Within r2SCAN, orthorhombic GaZnAg2 (space group Imm2) is found to have a formation energy from the elements of 0.0 eV/atom.
Within r2SCAN, cubic AgPdSc4 (space group F-43m) is found to have a reflectance at a wavelength of 450 nm of 47 %, a reflectance at a wavelength of 550 nm of 60 %, a reflectance at a wavelength of 633 nm of 56 % and a reflectance at a wavelength of 650 nm of 56 %.
Within r2SCAN, cubic Ga12FeHo4 (space group Im-3m) (remark: metallic, and in good metals electrons carry most of the heat) is found to have a K/μ of 1.52, a compressional wave velocity of 4.37 km s⁻¹, a shear-wave speed c_s of 2.59 km s⁻¹, a mean sound velocity v_m of 2.86 km s⁻¹, a θ_D of 325 K and a minimum lattice thermal conductivity of 0.77 W/(m K).
Within r2SCAN, tetragonal TlGd (space group P4/mmm) is found to have an ε_1 at 633 nm of 2.9 and an Im(ε) at 633 nm of 20.
MgRuIr2Ga4 (space group R-3m) was studied in r2SCAN, where its C_abs/V of a small sphere in water (400–700 nm) equals 17 μm²/μm³ and its C_abs/V of a small sphere in water (700–1350 nm) equals 5.0 μm²/μm³.
cubic Ga7Ni16Sc6 (space group Fm-3m) was studied in r2SCAN, where its V/N equals 13 Å³ per atom.
orthorhombic ScNaCl4 (space group Pbcn) was studied in r²SCAN+rVV10, where its incompressibility equals 24 GPa.
Within r2SCAN, orthorhombic SnNi6Sb (space group Pmm2) is found to have a V_zz at the Sn nucleus of -0.48 ×10²¹ V/m², an electric field gradient asymmetry η at the tin nucleus of 0.99, a V_zz at the Sb nucleus of 1.71 ×10²¹ V/m², an electric field gradient asymmetry η at the antimony nucleus of 0.12, a magnitude of the Sb quadrupole coupling constant of 22.4 MHz and a highest Sb NQR frequency of 6.71 MHz.
Within r²SCAN shifted to the HSE06 gap, tetragonal Cu2AgLaF8 (space group I-4) is found to have a RI at 589 nm (polarization ⊥ c) of 1.66 and a refractive index along the c axis at 589 nm of 1.58.
tetragonal Al8Cu4Ba (space group I4/mmm) was studied in r2SCAN, where its ε_2^inter(0.5 eV) equals 79, its ε_2^inter(0.75 eV) equals 56, its ε_2^inter(1 eV) equals 47, its ε_2^inter(1.25 eV) equals 43, its ε_2^inter(1.5 eV) equals 41 and its ε_2^inter(2 eV) equals 35.
Within r²SCAN+U+rVV10, Na2V3Br8 (space group R-3m) is found to have a mean Bader atomic volume of sodium of 10.0 Å3, a mean Bader atomic volume of vanadium of 12.3 Å3 and a mean Bader atomic volume of bromine of 35.6 Å3.
Within r2SCAN, monoclinic GaFe4V (space group C2/m) is found to have a magnitude of the Ga quadrupole coupling constant of 15.5 MHz and a highest Ga NQR frequency of 7.86 MHz.
tetragonal AgFe2Ti3 (space group P4/mmm) was studied in r2SCAN, where its incompressibility equals 122 GPa.
Within r²SCAN+U, cubic VAl3Ac4O12 (space group Im-3m) is found to have a V local moment of 1.51 Bohr magnetons.
Within r²SCAN+rVV10, TlMgInCl6 (space group P-31c) is found to have an elastic stiffness constant C11 of 48.0 GPa, an elastic stiffness constant C12 of 23.6 GPa, an elastic stiffness constant C13 of 17.7 GPa, an elastic stiffness constant C33 of 20.3 GPa, an elastic stiffness constant C44 of 10.3 GPa and an elastic stiffness constant C15 of 5.8 GPa.
monoclinic Zn3Au2Ca2 (space group C2/m) was studied in r2SCAN, where its modulus of rigidity (G) equals 23.0 GPa, its modulus of elasticity equals 61.6 GPa, its Poisson ratio (ν) equals 0.34, its crystal density equals 7.88 g/cc, its bulk modulus (K) equals 60.6 GPa and its universal elastic anisotropy index equals 1.8.